NH2NH adsorbed on the Mo(110) surface with 2.3 preadsorbed EtCp ligands per nm² (cell cross-section 1.75 nm^2) was studied in rev-vdW-DF2, where its shortest bond from adsorbate N to surface Mo equals 2.13 Å, its N-H bond length within the adsorbate equals 1.03 Å and its N-N bond length within the adsorbate equals 1.46 Å.